HSE06 hybrid DFT predicts that AgGeSiAs2P (P1) has an energy of mixing from AgGeSiP3 and AgGeSiAs3 in the Cm structure of 12.02 meV/atom.